We ran DFT (r2SCAN) on Zr3NbTi2Ge4 [Amm2, No. 38] and found that its average nearest-neighbor distance around Nb (CN = 6) is 2.739 Å.

When HfNb2Te6 [C2/m, No. 12] is calculated with r2SCAN+D3(BJ), the average nearest-neighbor distance around Nb (CN = 6) is 2.820 Å.

When Na4TaNb3Se6Te2 [Cm, No. 8] is calculated with DFT-PBEsol, the average nearest-neighbor distance around Nb (CN = 6) is 2.642 Å and the average nearest-neighbor distance around Ta (CN = 6) is 2.683 Å.

When TaNbCl6Br2 [C2, No. 5] is calculated with HSE06+D3, the average nearest-neighbor distance around Nb (CN = 6) is 2.467 Å and the average nearest-neighbor distance around Ta (CN = 6) is 2.449 Å.